First-principles data

| crystal | symmetry | theory | remark | result |
|---|---|---|---|---|
| Zr3PbO | Cmcm | r²SCAN | - | net magnetic moment 0.00 μB/atom |
| (01-18)-oriented SrZr3N4 surface | R-3m | r²SCAN | - | work function 1.78 eV |
| Mg2VN3 | Cmc21 | r2SCAN+rVV10 | - | bulk modulus 135 GPa |
| Fe5Ge2B | I4/mcm | r2SCAN, for the best-conducting or the mean polarisation | above a zero of ε1 at 2.61 eV that is too damped to count | energy of the lowest plasmon for the best-conducting or the mean polarisation 20.38 eV |
| LaTi4Se8 | C2 | r²SCAN | - | density 4.90 g/cm³; energy above competing phases 22 meV/atom; cohesive energy 4.82 eV/atom |
| ZnGa2GeN4 | I-42m | r²SCAN | - | density 6.07 g/cm³; energy above competing phases 6 meV/atom; cohesive energy 4.23 eV/atom |
| CaLa3Ir8 | R3m | r²SCAN | - | phonon-limited resistivity at 300 K 138.9 μΩ cm |
| Ag2B2Te3Se | C2 | r²SCAN | - | lattice thermal conductivity in its best direction at 300 K by the Boltzmann equation in r2SCAN 0.84 W/(m K) |